DFT results

When orthorhombic Y$_{2}$GaS in Cmcm, #63 is calculated with r²SCAN, the imaginary dielectric function ε$_{2}$ (interband only) at 3 eV is 5.7 and the imaginary dielectric function ε$_{2}$ (interband only) at 5 eV is 6.4.
We ran r²SCAN on Y2Ni7Sn3 in Cmce and found that its average volume per atom is 16 Å³ per atom.
We ran r2SCAN shifted to the HSE06 gap on BiMgF5 in Immm and found that its real part of the refractive index for E ∥ a at 589 nm is 1.60, its refractive index for 589 nm light polarised parallel to the b-axis is 1.57 and its index of refraction for c-polarized light (589 nm) is 1.60.
We ran r2SCAN+rVV10 on orthorhombic MgInSn$_{2}$Se$_{5}$ in Cmc2$_{1}$, #36 and found that its average Bader charge of Mg is 1.67 e, its average Bader charge of In is 1.08 e, its average Bader charge of Sn is 1.01 e and its average Bader charge of Se is -0.95 e.
We ran r²SCAN on rhombohedral HgGa$_{4}$As$_{4}$S in R3m, #160 and found that its electron DOS mass m$_{de}$ is 0.055 mₑ, its effective density of states for electrons at room temperature is 3.2e+17 cm^-3, its E$_{CB2}$ − E$_{CB1}$ is 0.60 eV, its hole effective mass is 0.37 mₑ, its hole DOS effective mass is 0.91 mₑ and its valence band effective density of states N$_{v}$ at room temperature is 2.2e+19 cm^-3.
We ran r2SCAN+U+rVV10 on RbMnIBr2 in P21/m and found that its Br 4p orbital occupancy per atom is 5.6 and its occupied Br 4p band centre relative to the VBM is -1.72 eV.
We ran r2SCAN+U on triclinic Ni$_{3}$Mn$_{2}$Cr(PO$_{4}$)$_{6}$ in P1, #1 and found that its computed E$_{gap}$ is 0.0 eV.
When LaYAu2Bi4 in P4mm is calculated with r2SCAN+rVV10, the DOS at the Fermi level is 0.37 per eV per atom.